| crystal | space group | case | method | remark | result |
|---|---|---|---|---|---|
| TiMn2O6 | P-31m | (10-10) surface, 12.4 Å film | HSE06 | not the ground state | ionization energy 6.69 eV |
| PdV2Te6 | No. 12 | two-dimensional structure, 2 layers | rVV10 | - | net moment 0.29 μB/atom |